Formula & Symmetry & System & Theory & Ionization potential [eV] \\
\hline
Ta$_{2}$Bi$_{4}$O$_{11}$ & P$\bar{1}$, no. 2 & (001) surface plane, terminated by a half-occupied layer of O over O, from the bulk band edges & r²SCAN & 6.9 \\
Zr2FePdBi2 & I-42d & (001) surface, ending in FePd over Zr2Bi2, from the bulk band edges & r²SCAN & 4.1 \\
B1 potassium hydride & - & (210) surface plane, terminated by KH over KH, from the bulk band edges & HSE & 4.6 \\
UV3O10 & P-1 & (001) surface, ending in O over O, from the bulk band edges & r²SCAN+U & 7.7 \\